First-principles data

Crystal & Space group & Functional & Mean Bader charge (N) [e] & Mean Bader charge (H) [e] & Mean Bader charge (Ni) [e] & Mean Bader charge (C) [e] & Mean Bader charge (O) [e] & Mean Bader charge (S) [e] \\
\hline
triclinic C$_{16}$H$_{22}$N$_{4}$NiO$_{10}$S$_{2}$ & P-1 & r2SCAN+rVV10 & -1.33 & 0.33 & 1.34 & 0.20 & -1.34 & 3.39 \\